Calculated properties

cubic gallium phosphide, Ta dopant on a Ga site (TaGa), neutral, 2 unpaired electrons, 1e20 defects/cm³ by HSE06 (partly with r²SCAN force constants) + T-matrix and Boltzmann transport (remark: the same calculation in r2SCAN missed its lab check; leaves out scattering by the defect's spin or reorientation; from a small supercell, whose images affect the defect strongly) => κ_L at 200 K 53.0 W/(m K), κ_L at 400 K 29.9 W/(m K), κ_L at 600 K 21.6 W/(m K)
short-circuited W(110)/Pca2_1-Hf0.5Zr0.5O2(001)/W(110) heterostructure, 8 cation planes thick, ordered alloy, bcc W strained to fit the film, abrupt single-domain model, polarization counted from cubic fluorite, with Nb in place of all the outermost cations and 1/2 O added for each outermost cation at its top interface, polarized toward the top interface, planes counted from the interface that the polarization points away from by r²SCAN+rVV10 (remark: not checked against measurements) => DOS at the Fermi level in cation layer 1 0.10 per eV per cation, DOS at the Fermi level in cation layer 2 0.0061 per eV per cation, DOS at the Fermi level in cation layer 3 0.00031 per eV per cation, DOS at the Fermi level in cation layer 4 2.8e-05 per eV per cation, DOS at the Fermi level in cation layer 5 7.4e-05 per eV per cation, DOS at the Fermi level in cation layer 6 0.00090 per eV per cation
surface reaction cyclo[C(CHCH2)CHCHCHCH](ads) → cyclo[C(CHCH)CHCHCHCH](ads) + H(ads) on Rh(211) by optB88-vdW//rev-vdW-DF2 (remark: the same calculation in rev-vdW-DF2 missed its lab check) => activation energy from the adsorbed reactant 0.85 eV
Al3Sc (scandium trialuminide) (#221), Sc self-interstitial (Sc_i) by PBEsol (remark: the same calculation in r2SCAN missed its lab check on diffusion in compounds; its lowest form is Sc on Al's site plus Al interstitial) => migration barrier 0.75 eV, Q (formation plus migration), stoichiometric crystal at 300 °C 5.06 eV, E_sp − E_unrec, saddle point minus unreconstructed defect 0.61 eV
gaseous Se(OEt)2, name: diethoxoselenium by binary-encounter-Bethe (BEB) theory on Hartree-Fock orbitals with an ωB97M-V threshold (remark: not checked against measurements) => peak value of the total electron ionisation cross-section Q_ion 17.1 Å², electron energy at the peak of the ionisation cross section 78 eV
diamond cubic silicon (#227), substitutional Cd atom (CdSi), charge 0, spin 1, about C3v symmetry, nucleus: Si with 3 Si at 2.33 Å and 1 Cd at 2.47 Å, 4.18 Å from the atom with the most spin by r²SCAN on HSE06 geometries (remark: the ground state is unsure; rough, as it's sensitive to the k-mesh; the isotropic part lacks core polarization) => ²⁹Si a_iso 7.59 MHz, anisotropic ²⁹Si hyperfine constant b (A∥ = a + 2b) 0.85 MHz
gas-phase ion-pair dissociation e⁻ + HfOCl2 → HfOCl⁺ + Cl⁻ + e⁻ by PBE0-D3(BJ)//ωB97X-D3(BJ) (remark: not checked against measurements) => thermodynamic energy threshold E_thr at 0 K 9.06 eV
monoclinic gallium oxide, Zn dopant on a Ga site (ZnGa), charge +1, spin 1, on the Ga site with 4 O at a mean 1.84 Å, about Cs symmetry, nucleus: Ga with 6 O at 1.92 to 2.06 Å, 2.04 Å from the atom with the most spin, mean of 2 alike by HSE06 (remark: the isotropic part lacks core polarization) => isotropic hyperfine parameter a(⁶⁹Ga) -24.1 MHz, ⁶⁹Ga anisotropic hyperfine parameter b (A∥ = a + 2b) 0.14 MHz
free pair of neutral lithium and xenon atoms, lowest electronic state found, spin-unrestricted by scalar-relativistic r²SCAN => number of excess majority-spin electrons at a distance of 1.4 Å 1, number of excess majority-spin electrons at a distance of 1.5 Å 1, number of excess majority-spin electrons at a distance of 1.6 Å 1, number of excess majority-spin electrons at a distance of 1.8 Å 1, number of excess majority-spin electrons at a distance of 2 Å 1, number of excess majority-spin electrons at a distance of 2.2 Å 1
bare Ru(0001) surface, surface Ru atom (bonded to 9 Ru, and to Hf of the adsorbate; level with the adsorbate-free surface's top heavy atom) beside intact adsorbed HfI4, coverage 0.99 per nm² by PBEsol ΔSCF on r²SCAN+rVV10 geometries (remark: its lab check passed, but had no case like this; partly dissociated, with a bond stretched by over 18%) => ruthenium 3d5/2 electron binding energy below the Fermi level after calibration against a single experimental peak 279.47 eV, XPS chemical shift of Ru 3d5/2 from the substrate component -0.52 eV
bare amorphous InGaZnO4, surface Ga atom (bonded to 4 O, and to N of the adsorbate; 1.8 Å below the adsorbate-free surface's top heavy atom) beside intact adsorbed Ti(NMe2)4, coverage 0.86 per nm² by r²SCAN+rVV10 (remark: one small patch, and a learned potential made the glass; at best metastable, as a reacted form is lower) => smallest bond length d(Ga–O) 1.86 Å, maximum bond distance r_max(Ga–O) 2.09 Å, length of the Ga-N bond to the adsorbed species 1.97 Å
adsorbate-free anatase TiO2(101), etch step SF4(g) → F (on 1 Ti) + SF3 (on 1 O) (SF4 breaking its S-F bond), 1.16 nm² cell by r²SCAN+rVV10 (remark: not checked against measurements) => reactant adsorption energy (negative if bound) -1.14 eV, reaction energy ΔE_r (product relative to isolated reactants) -1.10 eV
TiN (100), bare, bis(ethylcyclopentadienyl)ruthenium adsorbed on a full inhibitor layer of butanethiol (bound by BuSH → C4H9S* + ½ H2; 5.6 per nm²), 1.78 nm² cell, gas at 10 Pa by transition-state theory on rev-vdW-DF2//r²SCAN+rVV10 (remark: not checked against measurements; its electronic state is in doubt; the reference layer relaxed to a lower form; with estimated vibrations) => log10 of the equilibrium fractional coverage by the intact molecule at 250 °C, ignoring reactions -11.2
gaseous Si(OMe)2, name: dimethoxosilicon by PBE0-D3(BJ)//ωB97X-D3(BJ) (remark: not checked against measurements) => vertical ionization energy 9.05 eV, first adiabatic ionization energy 8.42 eV
LaCl3 (10-10), reaction La(acac)* + Cl* + Hacac(g) → La(acac)2* + HCl(g) at a top La atom (originally bonded to 8 Cl), 1.96 nm² cell by ωB97M-V//r²SCAN+rVV10 (remark: not checked against measurements) => ligand-uptake reaction energy -0.35 eV
SiC (F-43m), Si on C's site at the coherent twin boundary on (111), a rotation twin, charge 0 by r2SCAN => d_NN(Si), site closest to fault plane 2.146 Å, shortest interatomic distance to Si at a site far from the fault 2.147 Å, relaxation volume far from the fault 15.8 Å3
B2 RuTi (#221), r2SCAN structure by LAK + Boltzmann transport with a constant mean free path (remark: not checked against measurements) => three-axis-averaged transverse orbital Δρ/ρ(0) at Bℓ = 100 T nm (ℓ the mean free path) 0.49 %, three-axis-averaged transverse orbital Δρ/ρ(0) at Bℓ = 1000 T nm (ℓ the mean free path) 33 %, orbital LMR at B × MFP = 100 T nm (mean of three axes) 0.030 %, orbital LMR at B × MFP = 1000 T nm (mean of three axes) 0.62 %
HfSiO4 (I41/amd), vacancy of Si, net spin 1 μB at charge -3 and 0 μB at charge -4, in a metastable form at charge -3 by HISS (remark: one charge is never the lowest (negative U); an unsure charge correction; such values missed their lab check) => photoluminescence linewidth at 0 K for recombination of a conduction-band electron with the defect in charge state -3 0.61 eV
α-cristobalite SiO2 (101) with silanol number α_OH = 4.9 nm⁻² (single silanols), Si atom (in C4H12NOSi; bonded to O, N and C, and to O of the surface) of the adsorbed product of the step O-SiMe2(NMe2)* + N2O → O-SiMe(NMe2)(OMe)* + N2 (earlier: SiMe2(NMe2)2 binds at O-H and loses NMe2 as HNMe2), coverage 0.61 per nm² by r²SCAN ΔSCF on r²SCAN+rVV10 geometries (remark: not checked against measurements; the product may have lower forms) => Si 2p3/2 core-level shift (CLS) referenced to Si with 2 N and 2 C bonded neighbours in an isolated SiMe2(NMe2)2 molecule 1.77 eV, initial-state part of the Si 2p3/2 shift (relative to Si bonded to 2 N and 2 C in gaseous SiMe2(NMe2)2) 2.09 eV, final-state (screening) part of the Si 2p3/2 shift (relative to Si bonded to 2 N and 2 C in gaseous SiMe2(NMe2)2) -0.32 eV
the aqueous cleavage of the Si-O bond of Si(C3H7)(OH)2-OSiH3 (a cluster model of a low-k film or a silane's monolayer) by water, 3 further explicit waters, in pure water, associative path by LC-ωPBE-D3(BJ)/SMD//B3LYP-D4 (remark: this method missed its lab check; in ωB97M-V/SMD it lies below a neighboring minimum, so is no barrier from that side) => Gibbs activation energy ΔG‡ of TS1 measured from the separate reactants (2 H transfers with formation of the Si-O bond, 25 °C) 103.5 kJ mol⁻¹
the gas-phase dissociative ionization e⁻ + InCl2(dmae) → InCl(dmae)⁺ + Cl + 2 e⁻, dmae: 2-dimethylaminoethoxo by ωB97M-V//ωB97X-D3(BJ) (remark: not checked against measurements) => thermodynamic energy threshold E_thr at 0 K 10.60 eV
H interstitial at the (103)[010] symmetric tilt GB in C11b MoSi2, one solute atom per 0.99 nm² by r2SCAN (remark: not checked against measurements) => effect of solute on work of separation, per solute atom, Rice-Wang (positive = cohesion-enhancing, negative = embrittling), ground-state solute site on either fracture surface -1.39 eV, ΔW_sep (solute at its lowest-energy fracture-surface site) -0.22 J m-2, FS segregation energy of the solute from an interstitial site in bulk MoSi2, minimum-energy site on either fracture surface (negative = bound) -1.39 eV
gaseous CFClI2⁻, doublet, anion of: chlorofluorodiiodomethane by ωB97X-D3(BJ) => zero point energy (ZPE) 0.205 eV, lowest harmonic frequency 45 cm^-1, max. harmonic vib. freq. 1043 cm^-1
elementary step Ir(CH2CHCH2)(CO)3* → Ir(CH2CHCH)(CO)3* + H* at the Al/Ir-terminated (110) surface of IrAl by harmonic transition-state theory on r²SCAN+rVV10//rev-vdW-DF2 (remark: the same calculation in rev-vdW-DF2 missed its lab check on barriers) => log10 k_f(200 °C) in s⁻¹ 7.8, log10 k_f(300 °C) in s⁻¹ 8.8, log10 k_f(400 °C) in s⁻¹ 9.5, log10 k_b (s⁻¹ per site, unit coverages) at 300 °C 7.1, reactive sticking coefficient at 300 °C (log10) 0.0
O interstitial at the Σ3 (112)[1-10] symmetric tilt grain boundary of CsCl-type NiAl, 2.49 solute atoms per nm² by r²SCAN + Landauer transport (remark: this method missed its lab check on pure metals' clean boundaries) => solute-induced increase in specific grain boundary resistance 0.264 fΩ m², resistance-area product 0.554 fΩ m², 1 − T̄ (T̄ = mean electron transmission probability) 36.7 %, G/A (Landauer) 0.6622 ×10¹⁵ S/m²
the gas-phase dissociative ionization e⁻ + CrOF → CrO + F⁺ + 2 e⁻ by ωB97M-V//ωB97X-D3(BJ) (remark: not checked against measurements) => thermodynamic energy threshold E_thr at 0 K 23.02 eV
SiF2CH3* → SiFCH3* + F* on the Si-terminated TaSi2(10-12) surface by harmonic transition-state theory on rev-vdW-DF2 (remark: this method missed its lab check on barriers; the saddle has no imaginary mode on a rigid slab; a lower minimum than the products' lies just after the saddle) => log10 k_b (s⁻¹ per site, unit coverages) at 300 °C 13.1
Hf0.5Zr0.5O2:Co (Pca2₁, 9.38% cation-site substitution, 4.69% of O sites vacant for charge balance), stress-free, one quasi-random Zr15Hf14Co3O61 cell by r2SCAN (remark: not checked against measurements) => calculated E_g (counting any defect levels) 1.45 eV
0°-aligned WSe2/WSe2 bilayer (bottom layer AbA, top layer BcB), at +1% biaxial strain, sites lettered from the bottom, anions in capitals by optB86b-vdW (remark: not checked against measurements) => change in electrostatic potential from the bottom vacuum to the top vacuum -54.5 mV, rigid-layer shear (C) mode frequency 14.9 cm^-1, wavenumber of the rigid-layer breathing mode 25.2 cm^-1, splitting between the two highest valence bands at K 62 meV, ⟨φ⟩_top − ⟨φ⟩_bottom (layer averages of the electrostatic potential at the atoms) -53.0 mV
the gas-phase ion-pair formation e⁻ + CuCp(CO) → Cu(CO)⁺ + Cp⁻ + e⁻ by PBE0-D3(BJ)//ωB97X-D3(BJ) (remark: not checked against measurements) => thermodynamic energy threshold E_thr at 0 K 8.70 eV
bare NiSi(010), in the setting Pnma, whose b is the shortest axis, surface Si atom (bonded to 4 Ni, and to Si of the adsorbate; 0.1 Å above the adsorbate-free surface's top heavy atom) beside reacted SiH(NMe2)3 (split into C6H18N3Si (on Si) and H (on Ni)), coverage 0.89 per nm² by PBEsol ΔSCF on r²SCAN+rVV10 geometries (remark: its lab check passed, but had no case like this; the thin slab distorts; the surface is metastable, as it has a lower form; other products may be lower) => silicon 2p3/2 electron binding energy below the Fermi level after calibration against a single experimental peak 99.42 eV, XPS chemical shift of Si 2p3/2 from the substrate component -0.34 eV
Pca21-phase HfO2 with tin on 3.12% of its cation sites and charge-uncompensated vacancies on 1.56% of its O sites, stress-free, one quasi-random Hf31SnO63 cell by PBEsol (remark: not checked against measurements) => direction-averaged clamped-strain static permittivity 22.9, mean high-frequency relative permittivity 5.25, κ along the long axis a (static, fixed strain) 20.6, low-frequency dielectric constant along [010], clamped cell 24.8, static dielectric constant parallel to the polarization axis c at constant strain 23.3